Task: estimate the r²SCAN+rVV10 result for S$_{5}$SeW$_{2}$Zr (Cm, no. 8) (under 1.5 GPa) (remark: without LO-TO splitting).
Answer: highest Γ-point phonon frequency 433 cm^-1

Q: What does PBEsol give for Sc$_{3}$MgGa$_{2}$ intermetallic (P4/mmm, no. 123)?
A: The lowest optical phonon frequency at Γ (imaginary shown as negative) is 105.0 cm^-1.

Task: estimate the r²SCAN+D3(BJ) result for magnesium orthotitanate (Mg$_{2}$TiO$_{4}$) (C2/m, no. 12) (at the lattice parameters of Mg$_{2}$HfO$_{4}$).
Answer: calculated band gap E$_{g}$ 2.9 eV

Task: estimate the EAM (force field) result for Ta$_{5}$Mo$_{3}$ intermetallic (Im$\bar{3}$m, no. 229) (remark: without LO-TO splitting).
Answer: highest Γ-point phonon frequency 230 cm^-1

Task: estimate the HSE06 result for PdRh$_{2}$Ga$_{3}$ intermetallic (P4/mmm, no. 123).
Answer: density of states within about 0.2 eV of the Fermi energy 0.237 states/eV per atom

Task: estimate the r²SCAN+rVV10 result for CdCl$_{6}$Ge$_{2}$ (C2/m, no. 12).
Answer: mean atomic volume 25 Å³/atom

Q: What does DD-r²SCANH give for Bi2SiO5 (Cmc21) (-3% uniaxial strain along [100])?
A: The calculated band gap E$_{g}$ is 4.6 eV.

Task: estimate the vdW-DF2 result for NbRh$_{2}$Zn intermetallic (P4/mmm, no. 123).
Answer: bulk modulus K 146 GPa

Task: estimate the PBEsol result for F$_{3}$LiNa$_{2}$O$_{3}$W (R3, no. 146) (remark: doubtful).
Answer: reciprocal of the direction-averaged inverse hole effective mass 5.920 m₀

Task: estimate the PBEsol result for CoNi$_{3}$ intermetallic (R$\bar{3}$m, no. 166).
Answer: longitudinal acoustic velocity (polycrystalline average) 6.439 km/s, polycrystalline transverse sound velocity 3.527 km/s and θ$_{D}$^el 536.6 K

Task: estimate the optB88-vdW result for the barium calcium hydride Ba$_{2}$CaH$_{6}$ (Fm$\bar{3}$m, no. 225).
Answer: reciprocal of the direction-averaged inverse hole effective mass 2.170 m₀, Hill shear modulus 19.70 GPa, isotropic Young's modulus in the Voigt–Reuss–Hill (VRH) scheme 47.86 GPa, elastic stiffness constant C$_{11}$ 64.57 GPa and elastic stiffness constant C$_{12}$ 9.64 GPa

Task: estimate the PBEsol result for wurtzite magnesium selenide (P6$_{3}$mc, no. 186).
Answer: lowest optical phonon frequency at Γ (imaginary shown as negative) 54.10 cm^-1, mean electronic dielectric constant ε$_{∞}$ 4.754, static refractive index n(0) averaged over directions 2.180 and Δn (n$_{e}$ − n$_{o}$) 0.031
In experiments on MgSe (halite type, Fm-3m), the refractive index is 2.48 (at 589 nm). In experiments on MgSe (rock-salt, Fm-3m), the electronic permittivity is 5.95.

Task: estimate the PBEsol result for TaWTiRu intermetallic (F$\bar{4}$3m, no. 216) (at the lattice parameters of TaWMoRu).
Answer: lowest optical phonon frequency at Γ (imaginary shown as negative) 156.0 cm^-1

Q: What does GFN1-xTB (tight binding) give for ordered InP$_{0.8}$As$_{0.2}$ (Imm2, no. 44)?
A: The mean atomic volume is 27 Å³/atom.

Q: What does HSE06 give for Sc2Ru3Ir (R-3m)?
A: The bulk modulus K is 218 GPa.

Q: What does SevenNet-l3i5+D3(BJ) (machine-learned potential) give for the barium tin zirconium oxide BaSnZr$_{2}$O$_{6}$ (Imm2, no. 44)?
A: The mean atomic volume is 15 Å³/atom.

Task: estimate the PBEsol result for ordered Pd$_{3}$AuMg$_{1.5}$Cd$_{0.5}$ (I4mm, no. 107).
Answer: mean atomic volume 16 Å³/atom

Task: estimate the LDA result for AgCuIn intermetallic (I4mm, no. 107).
Answer: mean atomic volume 16 Å³/atom

Q: What does HSE12s give for the calcium gallium oxide Ca$_{4}$Ga$_{6}$O$_{13}$ (I$\bar{4}$3m, no. 217) (remark: without LO-TO splitting)?
A: The highest Γ-point phonon frequency is 782 cm^-1.

Q: What does r²SCAN give for CuFe$_{2}$MnNi$_{6}$Pt$_{2}$ (I4mm, no. 107)?
A: The VRH Poisson's ratio is 0.371, the longitudinal acoustic velocity (polycrystalline average) is 4.768 km/s, the polycrystalline transverse sound velocity is 2.158 km/s and the θ$_{D}$^el is 316.0 K.

Task: estimate the HSE06+BSE result for Cl$_{6}$RbSbSr (P312, no. 149) (at the lattice parameters of RbCaSbCl$_{6}$).
Answer: binding energy of the first direct exciton 1.234 eV, lowest optically allowed excitonic transition energy 3.212 eV and refractive index at λ = 589 nm from the Bethe–Salpeter equation 1.998

Q: What does r²SCAN-L give for NbPt$_{3}$ intermetallic (Pm$\bar{3}$m, no. 221)?
A: The density of states within about 0.2 eV of the Fermi energy is 1.389 states/eV per atom and the Fermi velocity averaged over the Fermi surface is 2.433 10⁵ m/s.

Q: What does PBEsol give for the calcium lead oxide Ca$_{2}$Pb$_{3}$O$_{8}$ (C2/m, no. 12) (under 15 GPa) (remark: without LO-TO splitting)?
A: The highest Γ-point phonon frequency is 614 cm^-1.

Q: What does OFR2 give for iron selenide (FeSe) (P6$_{3}$/mmc, no. 194)?
A: The total magnetic moment per atom is 1.2 μB per atom.